DFT results

Calculations on MgGeBi2 in I-42d, #122 with r²SCAN+rVV10 yield a D_calc of 6.31 g/cm^3, an energy relative to competing phases of 197 meV atom⁻¹, a cohesive energy (E_coh) of 2.68 eV atom⁻¹ and a N(E_F) of 0.00 per eV per atom.

With r²SCAN, we obtain for ZnSiN2 in I-42d a r2SCAN high-frequency relative permittivity of 4.85.